C2 S2 Ti3 Zr1 (P3m1, #156) by DFT-PBEsol -> formation energy from the elements -1.4 eV atom⁻¹
La3 N1 O1 S2 (C2/m, #12) by r2SCAN+D3(BJ) -> formation energy from the elements -2.7 eV atom⁻¹
Cu3SnSb (P21/m) by PET-OMat-S (machine-learned potential) -> formation energy from the elements 0.1 eV atom⁻¹
Ag1 Ga1 Sc1 (P-6m2, #187) by r2SCAN+SOC -> formation energy from the elements -0.5 eV atom⁻¹
Nb2Mo2O11 (R-3m) by MS2 (remark: doubtful: it includes the strain energy of another functional's geometry) -> formation energy from the elements -2.4 eV atom⁻¹
MgZn2-type ZrRe2 by vdW-DF-C09 (remark: doubtful: it includes the strain energy of another functional's geometry) -> formation energy from the elements -0.3 eV atom⁻¹
tetragonal SiS2 (I-42d, #122) by revTPSS -> formation energy from the elements -0.7 eV atom⁻¹ [experiment: SiS2 (Ibam): formation enthalpy = -250.6 kJ/mol (298 K)]
Ag1 S2 Y1 (P-421m, #113) by WC (remark: doubtful: it includes the strain energy of another functional's geometry) -> formation energy from the elements -1.4 eV atom⁻¹
Mo2 Si1 (P-31m, #162) by DFT (r2SCAN) -> formation energy from the elements 0.3 eV atom⁻¹
Nb1 O4 Ti1 (I41md, #109) by DFT (LDA) (remark: doubtful: it includes the strain energy of another functional's geometry) -> formation energy from the elements -3.2 eV atom⁻¹
C1 Hf1 Te1 Zr1 (P-3m1, #164) by hybrid DFT (HSE06) (remark: doubtful: it includes the strain energy of another functional's geometry) -> formation energy from the elements -1.0 eV atom⁻¹
Co1 Ge2 Nb1 (P4/nmm, #129) by r2SCAN+rVV10 -> formation energy from the elements -0.3 eV atom⁻¹